DFT results

bare TiN (100) substrate, intact adsorbed HfCp2Cl2, surface coverage 0.86 nm⁻²
functional: r²SCAN on r²SCAN+rVV10 geometries
adsorbate-modified work function: 2.25 eV